When monoclinic Bi₂Te₃ in C2/m, no. 12 is calculated with r²SCAN+rVV10, the net magnetic moment μ is 0.0 μ_B/atom.
When monoclinic ScIn₂N₃ in Cm, no. 8 is calculated with DFT-r2SCAN, the net magnetic moment μ is 0.0 μ_B/atom.
When CoWBO6 in C2 is calculated with r²SCAN+U, the net magnetic moment μ is 0.0 μ_B/atom.
When monoclinic MgTiNb₂ in Pm, no. 6 is calculated with DFT-r2SCAN (remark: the magnetic order is undecided), the net magnetic moment μ is 0.0 μ_B/atom.
When monoclinic Ru₂WO₆ in P2₁/c, no. 14 is calculated with DFT-r2SCAN, the net magnetic moment μ is 0.2 μ_B/atom.
We ran DFT-r2SCAN on tetragonal KSr₅Ti₄TaVN₁₂ in P4mm, no. 99 and found that its net magnetic moment μ is 0.0 μ_B/atom.
We ran DFT-r2SCAN on Cr2Th3N6 in I4/mmm and found that its net magnetic moment μ is 0.0 μ_B/atom.
When trigonal Hg₂Te in P3₁21, no. 152 is calculated with r²SCAN+rVV10, the net magnetic moment μ is 0.0 μ_B/atom.